Calculated properties

r2SCAN-D4 on a saddle from the learned potential OrbMol-v2 gives the exchange reaction Ta(CH3)2Br3(g) + Al(CH3)3(g) → Ta(CH3)3Br2(g) + Al(CH3)2Br(g) (remark: not checked against measurements; DFT didn't confirm this saddle) a relative electronic energy of the singlet TS for step 2 of 2 (separated reactants taken as zero) of -42.7 kJ mol⁻¹. PW6B95-D3(BJ) on a saddle from the learned potential OrbMol-v2 gives the vapor-phase conversion of CoCl2 into CoH(SiHCl2)Cl2 via SiH2Cl2 oxidative addition (remark: not checked against measurements; DFT didn't confirm this saddle) a transition-state electronic energy relative to the separated reactants (quartet path) of 243.0 kJ/mol. r2SCAN-D4 on a saddle from the learned potential OrbMol-v2 predicts that the gas-phase silylation TaCp(CO)4 + SiH4 → Ta(SiH3)(CO)4 + CpH (remark: not checked against measurements; DFT didn't confirm this saddle) has an electronic energy change from the separated reactants to the transition structure on the singlet potential energy surface of 340.8 kJ mol⁻¹. ωB97M-V on a saddle from the learned potential OrbMol-v2 predicts that the vapor-phase conversion of CoCl2 into CoHCl2I via HI oxidative addition (remark: not checked against measurements; DFT didn't confirm this saddle) has a transition-state electronic energy relative to the separated reactants (quartet path) of 185.0 kJ/mol. r2SCAN-D4 on a saddle from the learned potential OrbMol-v2 gives the gas-phase ligand exchange RhH(CO)4 + Zn(C2H5)2 → Rh(C2H5)(CO)4 + ZnH(C2H5) (remark: not checked against measurements; DFT didn't confirm this saddle) an electronic energy change from the separated reactants to the transition structure on the singlet potential energy surface of 214.7 kJ mol⁻¹. ωB97M-V on a saddle from the learned potential OrbMol-v2 predicts that the gas-phase oxygen transfer PtCl2(CO)2 + N2O → PtOCl2(CO)2 + N2 (remark: not checked against measurements; DFT didn't confirm this saddle; strong spin-orbit coupling is left out; a far lower saddle may exist) has an electronic energy change from the separated reactants to the transition structure on the singlet potential energy surface of 245.1 kJ mol⁻¹. PW6B95-D3(BJ) on a saddle from the learned potential OrbMol-v2 predicts that the reaction of RuCl4 with HI to form RuCl3I and HCl in the gas phase (remark: not checked against measurements; DFT didn't confirm this saddle; a ground state's spin is unsure) has an electronic energy change from the separated reactants to the transition structure on the singlet potential energy surface of 36.8 kJ mol⁻¹. r2SCAN-D4 on a saddle from the learned potential OrbMol-v2 gives the exchange reaction HfI4(g) + Zn(C2H5)2(g) → Hf(C2H5)I3(g) + Zn(C2H5)I(g) (remark: not checked against measurements; DFT didn't confirm this saddle) an electronic energy change from the separated reactants to the transition structure on the singlet potential energy surface of -34.3 kJ mol⁻¹. PW6B95-D3(BJ) on a saddle from the learned potential OrbMol-v2 gives the gas-phase oxygen transfer Rh(hfac)(CO)2 + N2O → RhO(hfac)(CO)2 + N2 (hfac: hexafluoroacetylacetonate) (remark: not checked against measurements; DFT didn't confirm this saddle; a far lower saddle may exist) an electronic energy change from the separated reactants to the transition structure on the singlet potential energy surface of 204.5 kJ mol⁻¹. PW6B95-D3(BJ) on a saddle from the learned potential OrbMol-v2 predicts that the exchange reaction RhF6(g) + AlI3(g) → RhF5I(g) + AlFI2(g) (remark: not checked against measurements; DFT didn't confirm this saddle) has a transition-state electronic energy relative to the separated reactants (quartet path, step 2 of 2) of -441.2 kJ/mol. PW6B95-D3(BJ) on a saddle from the learned potential OrbMol-v2 gives the gas-phase protolysis MoHCp(CO)3 + CH3OH → Mo(CH3O)Cp(CO)3 + H2 (remark: not checked against measurements; DFT didn't confirm this saddle) an electronic energy change from the separated reactants to the transition structure on the singlet potential energy surface of 215.0 kJ mol⁻¹. ωB97M-V on a saddle from the learned potential OrbMol-v2 gives the gas-phase silylation NbH3Cp2 + SiH4 → NbH3(SiH3)Cp + CpH (remark: not checked against measurements; DFT didn't confirm this saddle) an electronic energy change from the separated reactants to the transition structure on the singlet potential energy surface of 254.0 kJ mol⁻¹. PBE0-D3(BJ) on a saddle from the learned potential OrbMol-v2 gives the vapor-phase conversion of MoI4 into MoH(OH)I4 via H2O oxidative addition (remark: not checked against measurements; DFT didn't confirm this saddle) an electronic energy change from the separated reactants to the transition structure on the singlet potential energy surface of 198.3 kJ mol⁻¹. PBE0-D3(BJ) on a saddle from the learned potential OrbMol-v2 predicts that oxygen atom transfer between MoBr4 and N2O to give MoOBr4 and N2 in the gas phase (remark: not checked against measurements; DFT didn't confirm this saddle; a far lower saddle may exist) has a transition-state electronic energy relative to the separated reactants, triplet path of 172.9 kJ mol⁻¹. PBE0-D3(BJ) on a saddle from the learned potential OrbMol-v2 predicts that the gas-phase reaction Hf(N(CH3)2)3Cp + cyclo[OSiH2OSiH2] → Hf(OSiH2OSiH2(cyclo[CHCHCHCHCH]))(N(CH3)2)3 (second reactant: a molecular model of a siloxane ring of two Si; surface modeled: silica) (remark: not checked against measurements; DFT didn't confirm this saddle) has an electronic energy change from the separated reactants to the transition structure on the singlet potential energy surface of 43.3 kJ mol⁻¹. PW6B95-D3(BJ) on a saddle from the learned potential OrbMol-v2 gives the gas-phase oxygen transfer Cu(acac) + N2O → CuO(acac) + N2 (acac: acetylacetonate) (remark: not checked against measurements; DFT didn't confirm this saddle; a far lower saddle may exist) an electronic energy change from the separated reactants to the transition structure on the singlet potential energy surface of 122.0 kJ mol⁻¹. ωB97M-V on a saddle from the learned potential OrbMol-v2 predicts that the gas-phase silylation reaction RuCl4 + Si2Cl6 → Ru(SiCl3)Cl3 + SiCl4 (remark: not checked against measurements; DFT didn't confirm this saddle; a ground state's spin is unsure) has an electronic energy change from the separated reactants to the transition structure on the singlet potential energy surface of 106.8 kJ mol⁻¹. r2SCAN-D4 on a saddle from the learned potential OrbMol-v2 predicts that the exchange reaction Ru(CH3)2Cl2(g) + Al(CH3)3(g) → Ru(CH3)3Cl(g) + Al(CH3)2Cl(g) (remark: not checked against measurements; DFT didn't confirm this saddle) has an electronic energy change from the separated reactants to the transition structure on the singlet potential energy surface of -45.7 kJ mol⁻¹. PBE0-D3(BJ) on a saddle from the learned potential OrbMol-v2 gives the reaction of Pt(CH3)F(CO)2 with HF to form PtF2(CO)2 and CH4 in the gas phase (remark: not checked against measurements; DFT didn't confirm this saddle) an electronic energy change from the separated reactants to the transition structure on the singlet potential energy surface of 173.2 kJ mol⁻¹. ωB97M-V on a saddle from the learned potential OrbMol-v2 gives the gas-phase protolysis Co(EtCp)2 + HCl → Co(EtCp)Cl + EtCpH (EtCpH: 1-ethylcyclopentadiene) (remark: not checked against measurements; DFT didn't confirm this saddle) a transition-state electronic energy relative to the separated reactants (doublet path, step 1 of 2) of 71.8 kJ/mol.